First-principles data

r2SCAN predicts that the (001) surface of NbRhPt3 in Cmcm (7.7 Å film) has a N(E) within ~0.2 eV of E<sub>F</sub> of 0.758 states/eV per atom.
r2SCAN gives Mo incorporated on the Au sublattice (Mo<sub>Au</sub>) in A15 Nb<sub>3</sub>Au (1 in 8) a length of lattice vector a of 5.217 angstrom, an average distance from the dopant site to its 12 nearest neighbors of 2.885 angstrom and a per-atom volume change ΔV/V<sub>0</sub> of 0.017 %.
PBEsol predicts that monoclinic ordered ZnS<sub>0.75</sub>Te<sub>0.25</sub> in #8 has a strong optical absorption onset E<sub>onset</sub> at 10 μm⁻¹ of 2.998 eV, a R at 589 nm of 24.85 %, a real refractive index (589 nm) of 2.983, a k (589 nm) of 0.113, a real refractive index (193 nm) of 1.828 and a k (193 nm) of 2.403.
LDA gives cubic Hf<sub>4</sub>Ir<sub>3</sub>RhAs<sub>4</sub> in #215 a ΔH<sub>f</sub> of -0.91 eV atom⁻¹.
SevenNet-l3i5 (machine-learned potential) gives Sn incorporated on the Sb sublattice (Sn<sub>Sb</sub>) in tetragonal Sr<sub>2</sub>Ti<sub>2</sub>Sb<sub>2</sub>OF<sub>2</sub> in #139 (1 in 8) a substitutional energy of 0.80 eV.
HSE06 predicts that the (101) surface of RhSn2 in I4/mcm (10.6 Å film) has a N(E) within ~0.2 eV of E<sub>F</sub> of 0.450 states/eV per atom.
mBEEF predicts that a neutral Sb vacancy (next to 1 Al and 3 In) in In3AlAs2Sb2 in P1 (32-atom cell) has a net spin magnetization integrated over the cell of 0.999 μ_B and a max. atomic spin moment m<sub>s</sub> of 0.199 μ_B.
PBEsol gives rhombohedral Ce<sub>3</sub>Rh<sub>2</sub> (10-11) in #148 (13.4 Å film) a mean nearest-neighbor separation of 2.684 angstrom, a vertical distance between the film's topmost and bottommost nuclei of 11.66 angstrom and a shortest interatomic distance of 2.541 angstrom.